Computed values

r2SCAN on HSE06 geometries gives an oxygen divacancy (V_O–V_O) in ferroelectric orthorhombic hafnium(IV) oxide (charge -1, spin 1/2, on the O site with 4 Hf at a mean 2.18 Å and the O site with 4 Hf at a mean 2.18 Å, about C1 symmetry, nucleus: Hf with 6 O at 2.06 to 2.22 Å, 3.4 Å from the atom with the most spin) (remark: hardly checked against measurements for such a metal; this charge is never the stable one; the electron may be partly the host's own; the orbital term is left out, and may be large; the isotropic part lacks core polarization) a Hf-177 isotropic HFCC of -18.2 MHz and a dipolar ¹⁷⁷Hf hyperfine coupling constant T (A∥ = a_iso + 2T) of 1.43 MHz.